{"formula": "TaCo2", "sg": "Fd-3m", "xc": "LDA", "remark": "doubtful: it includes the strain energy of another functional's geometry", "ΔH_f [eV/atom]": -0.30}
{"formula": "ordered Ti3Sn0.5Ge0.5N", "sg": "C2/m", "case": "(2,2) superlattice", "xc": "r2SCAN+SOC", "remark": "doubtful: it includes the strain energy of another functional's geometry", "ΔH_f [eV/atom]": -1.17}
{"formula": "ordered Hf0.5Ti0.5Ir", "sg": "Pmma", "case": "(4,4) superlattice", "xc": "GGA-PBEsol", "ΔH_f [eV/atom]": -0.87}
{"formula": "MgYAu2Zn2", "sg": "P-3m1", "xc": "r²SCAN", "length of lattice vector a [Å]": 4.460, "unit-cell parameter c [Å]": 6.592, "calculated density [g/cm3]": 9.330, "mean nearest-neighbour (NN) spacing [Å]": 2.728, "average distance from Y to its 14 nearest neighbors [Å]": 3.191}
{"formula": "W2HfVS8", "sg": "Pma2", "case": "(2,2) superlattice", "xc": "r2SCAN+D3(BJ)", "remark": "doubtful: the average over energy may be far from the value at the Fermi level itself, and can even change the other way", "DOS near E_F (about ±0.4 eV) [states/eV per atom]": 0.460}
{"formula": "tetragonal molybdenum digermanide", "xc": "HSE06", "calculated band gap [eV]": 0.00, "measured": "MoGe2 (phase not stated): band gap = 0 eV (metallic, no gap)"}
{"formula": "Co4Pt2Al3Ga3", "sg": "Pmmm", "case": "2 + 2 superlattice", "xc": "GGA-PBEsol", "ΔH_f [eV/atom]": -0.56}
{"formula": "In2SeS", "sg": "P4/mmm", "case": "3 + 3 superlattice", "xc": "HSE12s", "volume [Å^3/atom]": 23.7}
{"formula": "Mo3MnSn2C2", "sg": "P3m1", "xc": "r²SCAN", "DOS near E_F (about ±0.4 eV) [states/eV per atom]": 0.623, "spin polarization P close to the Fermi level [%]": -15.78, "maximum atom-resolved spin moment [μ_B]": 1.980}
{"formula": "YLuBi2O8", "sg": "P-1", "case": "(2,2) superlattice", "xc": "r²SCAN", "hole effective mass (harmonic mean over directions) [m_e]": 3.227}
{"formula": "BaHOBr", "sg": "P63mc", "xc": "r2SCAN+D3(BJ)", "effective mass of electrons [m_e]": 0.38}
{"formula": "ordered CrHf0.5Zr0.5TaC3", "sg": "Pmm2", "case": "(1,1) superlattice", "xc": "GGA-PBEsol", "ΔH_f [eV/atom]": -0.43}
{"formula": "BaPtGaSn2", "sg": "I4mm", "xc": "HSE06", "DOS near E_F (about ±0.4 eV) [states/eV per atom]": 0.310}
{"formula": "ordered Mo0.5W0.5PtPd", "sg": "Pmm2", "case": "(2,2) superlattice", "xc": "EAM (force field)", "volume [Å^3/atom]": 15.8}
{"formula": "Al2NbVO8", "sg": "F-43m", "case": "(1,1) superlattice", "xc": "HSE06", "volume [Å^3/atom]": 11.5}
{"formula": "Hf2Zr2C", "sg": "P4/mmm", "case": "(1,1) superlattice", "xc": "r²SCAN", "ΔH_f [eV/atom]": -0.32}